ordered PtI₀.₅Br₁.₅ in No. 1, ε_biax = -3% in the (001) plane | DFT (r2SCAN) | cell length a 6.159 Å | cell length b 6.538 Å | lattice constant c 9.098 Å | ρ 7.022 g/cm3 | avg. NN distance rNN 2.468 Å | smallest first-neighbour distance of iodine 2.565 Å
Ba2FeTaO6 in Fm-3m | hybrid DFT (HSE06) (remark: not the ground state) | cell length a 8.097 Å | ρ 7.600 g/cm3 | avg. NN distance rNN 2.174 Å | avg. distance from Ba to its 12 NNs 2.863 Å
MgCdSSe in No. 156 | DFT (r2SCAN) | cell length a 4.188 Å | lattice constant c 20.39 Å | ρ 3.985 g/cm3 | avg. NN distance rNN 2.549 Å | smallest first-neighbour distance of cadmium 2.546 Å | longest Cd–X distance (X = first-shell neighbor) 2.618 Å
Ga₂Te₅ (digallium pentatelluride) in No. 87, ε_biax = -2.4% in the (001) plane | DFT (r2SCAN) | cell length a 7.947 Å | lattice constant c 6.967 Å | ρ 5.868 g/cm3 | avg. NN distance rNN 2.703 Å | smallest first-neighbour distance of gallium 2.650 Å | longest Ga–X distance (X = first-shell neighbor) 2.650 Å [observed: unstrained Ga2Te5 (tetragonal, I4/m): a = 7.913, c = 6.848 Å, density 5.85 g/cm³]
MgZr3N in Pmmm | DFT (r2SCAN) | cell length a 3.330 Å | cell length b 4.427 Å | lattice constant c 6.490 Å | ρ 5.415 g/cm3 | avg. NN distance rNN 2.435 Å | smallest first-neighbour distance of nitrogen 2.213 Å
SiSb2Te4 in R-3m | r²SCAN+rVV10 | cell length a 4.226 Å | lattice constant c 41.25 Å | ρ 6.107 g/cm3 | avg. NN distance rNN 2.959 Å
Cs₄Cu₃Ag in No. 25 | DFT (r2SCAN) | cell length a 4.744 Å | cell length b 5.416 Å | lattice constant c 12.39 Å | ρ 4.330 g/cm3 | avg. NN distance rNN 2.988 Å | avg. distance from Cs to its 2 NNs 3.485 Å
Lu2Se3 in R-3c | DFT (r2SCAN) | cell length a 7.005 Å | lattice constant c 19.08 Å | ρ 7.210 g/cm3 | avg. NN distance rNN 2.772 Å | shortest Lu–X distance (X any atom) 2.772 Å
MnFeAs₄ in No. 10 | DFT-PBEsol | cell length a 5.291 Å | cell length b 2.848 Å | lattice constant c 5.977 Å | ρ 7.568 g/cm3 | avg. NN distance rNN 2.349 Å | avg. distance from Fe to its 6 NNs 2.346 Å
ZrScInAl in No. 139 | DFT (r2SCAN) | cell length a 4.374 Å | lattice constant c 17.23 Å | ρ 5.601 g/cm3 | avg. NN distance rNN 2.995 Å
LiNaMoSe₄ in No. 82 | DFT (r2SCAN) | cell length a 6.403 Å | lattice constant c 11.00 Å | ρ 3.254 g/cm3 | avg. NN distance rNN 2.435 Å
Y₂IrIn in No. 123 | DFT (r2SCAN) | cell length a 3.469 Å | lattice constant c 7.789 Å | ρ 8.591 g/cm3 | avg. NN distance rNN 3.050 Å
Mg2CdSe2Te in Cmc21, -1% uniaxial strain along [100] | DFT (r2SCAN) | cell length a 13.00 Å | cell length b 7.565 Å | lattice constant c 7.108 Å | ρ 4.242 g/cm3 | avg. NN distance rNN 2.626 Å | smallest first-neighbour distance of magnesium 2.575 Å
PbAt₂ in No. 186, +2.4% axial strain in the [11-20] direction | r²SCAN+rVV10 | cell length a 4.610 Å | lattice constant c 14.43 Å | ρ 7.726 g/cm3 | avg. NN distance rNN 3.311 Å | smallest first-neighbour distance of lead 3.311 Å | longest Pb–X distance (X = first-shell neighbor) 3.322 Å
Sc₃Zn₂In in No. 123 | DFT (r2SCAN) | cell length a 3.336 Å | lattice constant c 10.63 Å | ρ 5.339 g/cm3 | avg. NN distance rNN 2.912 Å
Cs5AgCl4 in I4/mmm, -1.6% uniaxial strain along [001] | hybrid DFT (HSE06) | cell length a 5.083 Å | lattice constant c 35.31 Å | ρ 3.327 g/cm3 | avg. NN distance rNN 3.474 Å | smallest first-neighbour distance of silver 3.594 Å | longest Ag–X distance (X = first-shell neighbor) 3.699 Å